compound, functional, remark, highest filled level measured from the bulk valence band maximum [eV], lowest unoccupied level minus the bulk CBM [eV]
the Σ3 (110)/(114)[1-10] asymmetric tilt grain boundary in rock-salt MgO, r2SCAN meta-GGA, "from thin grains and few k-points, so it can be tenths of an eV off; the two grains' band edges are offset, which narrows the gap", 0.66, -1.27
Σ75 (7-51)[11-2] symmetric tilt grain boundary in diamond-cubic C, r2SCAN meta-GGA, "from thin grains and few k-points, so it can be tenths of an eV off; the cell has a built-in field", -0.17, 0.13